DFT results

clean Mo(110) surface, MoOCl4 adsorbed on a full inhibitor layer of butylphosphonic acid (bound by BuPO3H2 → PC4H10O3* + ½ H2; 5.9 per nm²), less one molecule per cell,, lateral cell area 1.54 nm², under 10 Pa of gas by transition-state theory on rev-vdW-DF2//r2SCAN+rVV10 (remark: not checked against measurements; each molecule is taken to wait as the bound ion; the adsorbed precursor is ionized, so this holds only at about one per cell; the reference layer relaxed to a lower form; with estimated vibrations) -> log₁₀ of the equilibrium fractional surface coverage of the undissociated molecule at 400 °C, reactions excluded 0.0
4H-SiC(0001), with one H on each top Si atom, reaction Si-H* + Ru(EtCp)2 → Si-Ru(EtCp)* + EtCpH (Ru(EtCp)2 = bis(ethylcyclopentadienyl)ruthenium), 0.98 nm² cell, gas at 10 Pa by transition-state theory on HSE06-D3(BJ)//r2SCAN+rVV10 (remark: r2SCAN+rVV10 missed its lab check on sticking probabilities; a lower path may exist; on the hexagonally stacked one of this polytype's two terraces; the saddle covers only part of the step; the saddle may be that of another motion) -> log10(k_−1/s⁻¹) for the reverse step at 250 °C 12.7, log10 of the fraction of impinging molecules that react at 250 °C -31.4
InAs:S (F-43m, N_S = 2.8×10²⁰ cm⁻³, 1.56% of As sites), periodic impurity array (q = 0), undoped r2SCAN+rVV10 latt. params., w/o SOC by LAK on r2SCAN geometries (remark: the same calculation in HSE06 missed its lab check; the sampled k-points may miss some valleys) -> increase in the optical gap ΔE$_g$,opt (undoped host, equal electron density in jellium) 1.149 eV, optical effective mass of the undoped host with the same number of electrons added in a jellium background 0.242 m_e, unscreened ω$_p$ of the jellium-compensated pristine host at equal electron concentration 1.26 eV
CuAl$_2$ (I4/mcm), C-O interstitial pair, theta-phase structure, 96 sites per supercell, 3.50 Å from each other, bridged by 1 host atom, aluminum coordination 5-fold at C and 4-fold at O by DFT (r2SCAN) (remark: not checked against measurements) -> binding energy (positive for attraction) 0.120 eV
non-crystalline In–Ga–Zn oxide with [In]:[Ga]:[Zn] = 5:1:6, O atom (bonded to 2 In, 1 Ga and 1 Zn; 2.96 Å from the defect) at interstitial H (charge -1; as H on metal; nearest metals Zn at 1.7 Å, Zn at 1.8 Å, Zn at 2.7 Å, Zn at 3.1 Å and Zn at 3.2 Å) by HSE06 on r2SCAN geometries (remark: such values missed their lab check; a learned potential made the glass; usually not the lowest form at this charge) -> ¹⁷O C_Q -2.78 MHz
Cl adatom on OH/H-terminated GaN(10-10) (one OH per top Ga, one H per top N), areal density of adsorbates: 1.01 nm⁻² by r2SCAN+rVV10 -> net charge of the adsorbed species by Bader partitioning -0.30 e, vacuum-level change caused by the adsorbate 0.38 eV, absolute Hirshfeld spin moment of the adsorbate 0.61 μB
gaseous cyclo[C(CH2CH3)(SiH3)CHCHCHCH], 10 Pa in 100 Pa N$_2$ by unimolecular rate theory on CCSD(T)//PBE0-D3(BJ) (remark: the same calculation in ωB97M-V missed its lab check on main-group rates; faster routes may be missing) -> log10 of the upper limit to the total single-step unimolecular decomposition rate in s⁻¹ at 100 °C -20.1, log10 of the upper limit to the total single-step unimolecular decomposition rate in s⁻¹ at 200 °C -11.6, log10 of the upper limit to the total single-step unimolecular decomposition rate in s⁻¹ at 300 °C -6.0, log10 of the upper limit to the total single-step unimolecular decomposition rate in s⁻¹ at 400 °C -2.0, temperature for an upper-limit total one-step unimolecular decomposition rate of 0.01 s⁻¹ 400 °C
In-Ga-O in the amorphous phase (In:Ga at. ratio 1:1), Ga atom (bonded to 4 O; 3.48 Å from the defect) at an O vacancy (charge 0; the missing O was bonded to 3 In; nearest metals In at 1.7 Å, In at 1.9 Å, In at 2.6 Å, Ga at 3.4 Å and Ga at 3.5 Å) by LAK on r2SCAN geometries (remark: such values missed their lab check; a learned potential made the glass) -> C_Q(⁷¹Ga) 25.1 MHz
stepped Si(001)-(2×1) (rebonded SB steps, otherwise clean), reaction Cl* + H* → HCl(g) (recombinative desorption) at the two atoms of the upper terrace's last dimer (Si-Cl and Si-H), surface cell area 4.73 nm² by RPBE//r2SCAN+rVV10 (remark: r2SCAN+rVV10 missed its lab check on barriers; a lower path may exist; no saddle was found; other bonds change too; the steps were kept buckled, though a level form with spins is lower in some methods) -> energy barrier 2.28 eV, ΔE‡_overall, largest rise from any state to a subsequent one, desorption step included 2.34 eV
TaC (Fm-3m), nitrogen trapped by the tantalum vacancy, N coordinated to 5 Ta, host C displaced off-site, vacancy formation energy included, N from NH$_3$ releasing H$_2$, removed Ta referenced to elemental Ta by DFT (r2SCAN) (remark: not checked against measurements) -> solution energy without ZPE correction 5.59 eV, heat of solution with zero-point correction 5.16 eV
single SnSe sheet adopting the SnS crystal structure, optimized after seeding polar displacements by DFT (PBEsol) (remark: not checked against measurements; it has no polar well) -> unit-cell length along the armchair direction 4.236 angstrom, lattice constant along the zigzag direction 4.237 angstrom, thickness d (outermost atomic plane to outermost atomic plane) 2.70 angstrom, polar shift of the metal sublattice along the armchair direction 0.007 angstrom
hydrogen interstitial (H_i) in a-In-Ga-Zn-O with In:Ga:Zn = 2:1:1, 171-atom supercell, sample 1 by HSE06 (relaxed in HSE06) (remark: a learned potential made the glass; the activation energy is too high, to judge by measurements) -> minimax barrier for long-range diffusion starting at the lowest-energy site, charge state +1 1.21 eV
O-decorated interface (7.1 O/nm²) between two (110)-oriented C11b MoSi$_2$ crystals, written bottom/top, parallel close-packed rows by DFT (r2SCAN) (remark: this method missed its lab check; an idealized interface; it has moments that may be an artifact; a lower structure may exist) -> W$_{sep}$ at the weakest cut 2.17 J/m²
O adatom on free-standing monolayer phosphorene by rev-vdW-DF2 (remark: not checked against measurements) -> neutral defect formation energy referenced to O$_2$ gas -2.18 eV
α-quartz SiO$_2$ (P3$_2$21), copper–aluminum complex (Cu$_\text{i}$–Al$_\text{Si}$), charge -1, spin 1/2, about C2 symmetry, nucleus: O with 2 Si at 1.61 to 1.62 Å, 3.36 Å from the atom with the most spin, mean of 2 alike by hybrid DFT (HSE06) (remark: this charge is never the stable one) -> ¹⁷O HFC principal value A$_{ii}$ (lowest in magnitude) -5.40 MHz, intermediate-magnitude principal value of the ¹⁷O hyperfine tensor -5.48 MHz, ¹⁷O principal hyperfine coupling constant (largest in magnitude) -7.54 MHz, core contribution to the ¹⁷O Fermi contact term 0.26 MHz
O-site vacancy in amorphous quaternary In–Ga–Zn–O, In:Ga:Zn = 3:1:1, mean value over the sites by hybrid DFT (HSE06) (remark: a learned potential made the glass; not checked against measurements; the RPA puts such levels lower in energy; leaves out sites that trap nothing, so probably too deep for the whole film; some of its traps are shallow in r2SCAN, and may ionise in a larger cell) -> (+2/0) level's depth below the conduction band minimum -0.32 eV, energy separation E$_C$ − E$_T$ for the +2/0 transition, each charge state having made any downhill hop -0.50 eV, (+2/0) level depth below E$_C$, both charge states fixed at one site -0.24 eV
gaseous AlMe(NiPr2)⁺, cation of: (diisopropylamido)(methyl)aluminium by ωB97M-V//ωB97X-D3(BJ) -> spin degeneracy of the electronic ground state 1
Ce replacing Al at the 180° (10-10) DW in wurtzite-phase AlN, zigzag IDB* wall, defect charge q = +1, A$_{wall}$ = 93 Å² per defect, flat-wall switching path by HSE06 on r2SCAN+rVV10 geometries (remark: not checked against measurements; uncorrected for its images' field, which can attract the wall) -> activation energy for the domain wall to step through the defect (easier direction) 2.798 eV, harder-direction activation barrier for a domain-wall step across the defect 2.879 eV, highest overall energy barrier for domain-wall motion past the defect in the easier direction 3.131 eV, overall migration barrier of the domain wall past the defect in the harder direction 3.167 eV
gas-phase oxidative addition Ru(tmm)(CO)2 + CH3CH2I → Ru(C2H5)(tmm)I(CO)2, tmm: trimethylenemethane by ωB97X-D3(BJ) (remark: a species has a lower, rearranged form) -> entropy of reaction at 298 K and 1 bar -185.8 J/(mol K), ZPE contribution to the enthalpy of reaction 6.0 kJ/mol
amorphous Si3N4 with 4.3 NH2 and 4.3 NH per nm², tricarbonyl(trimethylenemethane)ruthenium adsorbed on a full inhibitor layer of acetic acid (bound by AcOH + NH2* → C2H3O2* + NH3; 4.3 per nm²), less one molecule per cell,, 1.16 nm² cell by ωB97M-V//r2SCAN+rVV10 (remark: not checked against measurements; one patch of a glass that a learned potential made; the slab has a lower form) -> energy change on adsorption of the intact molecule (negative if bound) -0.73 eV
hydroxylated m-ZrO$_2$(-111) slab carrying 4.5 bridging OH per nm², reaction O-[C4H12NSi]* + MoO2Cl2 → O-MoOCl2(O[C4H12NSi])* at a full inhibitor layer of bis(dimethylamino)dimethylsilane (bound by SiMe2(NMe2)2 + H* → SiC4H12N* + C2H7N; 2.3 per nm²), lateral cell area 1.33 nm², under 10 Pa of gas by transition-state theory on rev-vdW-DF2//r2SCAN+rVV10 (remark: not checked against measurements; from a constrained structure, not a true saddle; the product can fall back, so it assumes a further step that takes 1 s; the reference layer relaxed to a lower form; the top may be a constrained point on the way into the layer; with estimated vibrations) -> base-10 logarithm of the per-site net rate in s⁻¹ at 250 °C, assuming no competing reactions -19.2, base-10 logarithm of the per-site net rate in s⁻¹ at 400 °C, assuming no competing reactions -18.2, base-10 logarithm of the per-site net rate in s⁻¹ at 550 °C, assuming no competing reactions -17.5
hydroxylated β-Ga$_2$O$_3$(010) (5.8 terminal and 5.8 bridging OH/nm²) after adsorption of 4.4 HF/nm², surface unit cell of 1.37 nm² by r2SCAN+rVV10 -> mean net atomic charge (Bader) of added H with 1 O neighbors 0.62 e, mean H-O bond length for added H bonded to 1 O 1.003 angstrom
the reaction SiHF* → SiH* + F* on Si-terminated TaSi2(10-12) by r2SCAN+rVV10//rev-vdW-DF2 (remark: the same calculation in rev-vdW-DF2 missed its lab check; the surface itself rearranges) -> activation barrier relative to the adsorbed reactant 0.70 eV
ZrSi$_2$ (Cmcm), oxygen in an interstitial position by DFT (r2SCAN) (remark: not checked against measurements) -> defect formation energy relative to the lowest-energy O site at the Zr-rich limit where a native defect becomes spontaneous 0.99 eV, defect formation energy relative to the lowest-energy O site at the Si-rich limit where a native defect becomes spontaneous 0.44 eV, formation energy relative to the most stable O site, at the midpoint of the chemical potential range 0.21 eV
the product complex of the gas-phase protolysis IrF6 + HI → IrF5I + HF, quartet by PBE0-D3(BJ)//ωB97X-D3(BJ) (remark: not checked against measurements; strong spin-orbit coupling is left out) -> 298 K enthalpy referenced to the isolated reactants -106.4 kJ/mol
the aqueous cleavage of the Si-N bond of Si(NH2)3-N(SiH3)2 (a cluster model of silicon nitride) by NH2O⁻, 3 further explicit waters, etchant at 1 mol/L, associative path by PBE0-D3(BJ)/SMD//B3LYP-D4 (remark: this method missed its lab check; the change with temperature is unreliable; ωB97M-V's Si-N barriers are far below those from measured etch rates) -> lg(k/s⁻¹) per bond from Eyring theory at 80 °C and c(etchant) = 1 mol/L -2.4
fluorinated anatase TiO$_2$(101) (10.3 F nm⁻²), reaction Ti* + 4 F* + 4 HCl(g) → Ti vacancy + TiCl4(g) + 4 HF(g) at a top Ti atom (originally bonded to 4 O and 2 F), surface unit cell of 1.16 nm² by r2SCAN+rVV10 (remark: this method missed its lab check on which materials etch) -> net reaction energy per atom removed 4.48 eV
gas-phase reaction WOCl3 → WCl3 + O by r2SCAN-D4//PBE0-D3(BJ) (remark: not checked against measurements) -> molar enthalpy of reaction at 298 K 689.9 kJ/mol
gas-phase dissociative ionization e⁻ + ZrMeF3 → ZrMeF2 + F⁺ + 2 e⁻ by r2SCAN-D4//ωB97X-D3(BJ) (remark: not checked against measurements) -> thermochemical threshold at 0 K 24.36 eV
hydrogenated amorphous carbon (a-C:H) with 36% H (modelled as C96H54), reaction C=C + H2O → C(OH)-CH of one molecule with one C=C bond, at one 1.33 Å bond picked as typical, with the attacked C bonded to 3 C, and the double bond's other C to 3 C at angles of 108° and 125° to the bond, at the transition state by r2SCAN+rVV10 (remark: the glass is a bond-switching model; the highest of 2 saddles) -> net atomic charge on the attacked C (Bader) 0.02 e, Bader charge of the double bond's other C -0.03 e, Bader effective charge of the O atom originating from the molecule -1.15 e, QTAIM charge of the transferred H atom 0.14 e
gas-phase DEA reaction InHF + e⁻ → InH + F⁻ by CCSD(T)//ωB97X-D3(BJ) (remark: not checked against measurements) -> thermochemical threshold at 0 K 0.21 eV
COOH* → CO$_2$* + H* on Ru(0001) precovered with 11.8 O/nm², 1.02 nm² surface supercell by r2SCAN+rVV10//rev-vdW-DF2 (remark: the same calculation in rev-vdW-DF2 missed its lab check on clean surfaces' barriers) -> activation barrier relative to the adsorbed reactant 1.55 eV, reverse reaction barrier with respect to separately adsorbed products 1.61 eV